Calculated properties

formula & space group & case & method & formation energy from the elements [eV atom⁻¹] \\
\hline
AlRe₂V₂W & Pm & 2 + 2 superlattice & MACE-MPA-0 (machine-learned potential) & 0.02 \\
Cs5KSbAs & P-6m2 & 1 + 1 superlattice & PET-OMat-S (machine-learned potential) & -0.32 \\